Simulation summary

Formula & Symmetry & System & Functional & Result \\
\hline
InCuSe2 & #160 & using the CuInS2 cell parameters & DFT-PBEsol & average DOS within approximately ±0.2 eV of the Fermi level 0.067 states/eV per atom \\
Cr3N & #187 & using the Co3N cell parameters & WC & average DOS within approximately ±0.2 eV of the Fermi level 1.234 states/eV per atom; mean Fermi velocity ⟨vF⟩ 2.245 10⁵ m/s \\
gray tin (Sn) & - & -0.8% uniaxial deformation along [001] & DFT-PBEsol & average DOS within approximately ±0.2 eV of the Fermi level 0.069 states/eV per atom; energy relative to the unstrained structure 0.334 meV atom⁻¹; axial stress under uniaxial loading (tensile positive) -0.307 GPa \\
V3S2 & I4/mmm & at 6 GPa & BEEF-vdW & average DOS within approximately ±0.2 eV of the Fermi level 0.693 states/eV per atom \\
ScYAs2 & #166 & - & SCAN+rVV10 & average DOS within approximately ±0.2 eV of the Fermi level 0.103 states/eV per atom \\
Al5RhRu4 & #83 & - & DFT (LDA) & average DOS within approximately ±0.2 eV of the Fermi level 0.694 states/eV per atom \\
beta-MoGe2 & - & strained +1.5% in shear between [001] and [100] & HSE12 & average DOS within approximately ±0.2 eV of the Fermi level 0.053 states/eV per atom; energy relative to the unstrained structure 1.926 meV atom⁻¹; shearing stress (τ) 2.794 GPa \\
Pd3W & #139 & - & DFT-r2SCAN & average DOS within approximately ±0.2 eV of the Fermi level 0.617 states/eV per atom; mean Fermi velocity ⟨vF⟩ 4.182 10⁵ m/s \\
AgTiZr2 & #131 & - & DFT-HSE06 & average DOS within approximately ±0.2 eV of the Fermi level 0.750 states/eV per atom \\
InPd2Sr & #194 & +0.5% uniaxial deformation along [11-20] & DFT-r2SCAN & average DOS within approximately ±0.2 eV of the Fermi level 0.460 states/eV per atom; energy relative to the unstrained structure 0.083 meV atom⁻¹; axial stress under uniaxial loading (tensile positive) 0.343 GPa \\
Ti3S2Se4 & #156 & - & LDA (VWN) & average DOS within approximately ±0.2 eV of the Fermi level 0.297 states/eV per atom \\
SnNi2MnSc2 & #164 & using the Sc2MnRu2Sn cell parameters & DFT-PBEsol & average DOS within approximately ±0.2 eV of the Fermi level 1.003 states/eV per atom; electron spin polarization in an energy window around EF -40.29 %; maximum site-projected spin moment 3.401 μ_B \\